Within r2SCAN meta-GGA, fluorine interfacial diffusion at the coincidence-lattice interface of Cu(111) against Si₃N₄(0001) in its β phase (9:1 heterointerface supercell, azimuthal angle 0°, misfit strain of -0.3% and -0.3% accommodated in Si₃N₄) (remark: this method missed its lab check; an idealized interface) is found to have a migration barrier of the pair of substitutional F and a vacancy on Cu sites (along [-101]) of 2.40 eV, a migration barrier of the pair of substitutional F and a vacancy on Cu sites (along [1-21]) of 2.40 eV, a migration barrier of the interstitial F (along [-101]) of 2.24 eV and a migration barrier of the interstitial F (along [1-21]) of 2.24 eV.